Computed values

According to DFT-r2SCAN, SmCo9Si4 (I4/mcm) has a ΔEf of -0.4 eV/atom.

According to Boltzmann equation in r²SCAN+U, Nd2MnPdO6 (neodymium manganese palladium oxide) (#14) (temperature: 300) (remark: without scattering by spins) has an average lattice thermal conductivity at 300 K from the Boltzmann transport equation with r2SCAN+U of 4.80 W/(m K), a r2SCAN+U BTE phonon thermal conductivity κph in the direction of poorest heat conduction at 300 K of 4.54 W/(m K) and a κ_lat anisotropy ratio (max/min) at 300 K from BTE calculations using r2SCAN with a Hubbard U correction of 1.13.

According to DFT-HSE06, Lu2Si2O7 (C2/m) has an ε(0) of 8.

At the DFT-r2SCAN level, the (100) facet of BaPt2SnBi intermetallic (#11) shows an E_vac − EF of 3.7 eV.

At the DFT-HSE06 level, ZrSrNaSbO6 (#216) shows a theoretical Eg (direct) of 5.51 eV.

According to r²SCAN+rVV10, La4GeTe3 (Cmmm) has a cell volume per atom of 33 Å^3/atom.

At the DFT-r2SCAN level, Li2Ti4O9 (lithium titanium oxide) (#165) shows a crystal density of 3.85 g/cc, a formation energy ΔEcp relative to the most competing phases of 5 meV/atom and an atomization energy per atom of 6.30 eV/atom.

At the DFT-r2SCAN level, ZrNb3N4 (zirconium niobium nitride) (#221) shows a bulk modulus B0 of 307 GPa.

According to Boltzmann equation in the hybrid HSE06, Mg2ZnAs2 (P3m1) (temperature: 300) has an orientationally averaged κph at T = 300 K from the BTE with HSE06 force constants of 1.73 W/(m K), a lattice thermal conductivity along the least conductive direction at 300 K (BTE, HSE06) of 1.23 W/(m K), a lattice thermal conductivity anisotropy ratio κ_max/κ_min at 300 K (BTE, HSE06) of 1.62, an average fractional linewidth Γ/ω at T = 300 K from the HSE06 phonon BTE of 4.34 % and a relative weight of the Wigner coherence term in κ_lat at 300 K (BTE with the HSE06 hybrid functional) of 12.83 %.

According to DFT-r2SCAN, Ba6Rh2Au (P-31m) has a bulk modulus B0 of 20 GPa.

According to DD-r²SCANH with spin-orbit coupling, ordered Mg0.125Zn0.875Se (#216) has a theoretical band gap Eg of 2.8 eV.

At the DFT-r2SCAN level, K3Ta12O31 (Pm) shows a lowest of the three principal plasma energies of 0.00 eV, a median-to-maximum ratio of the plasma frequencies along the three principal axes of 0.00, an integrated solar absorptance A_sol of an optically flat surface of 84 %, a luminous transmittance in daylight (10 nm film) of 94 %, a plasmonic quality factor −ε1/ε2 at 633 nm of 0.00 and a reflectivity R(λ = 633 nm) of 15 %.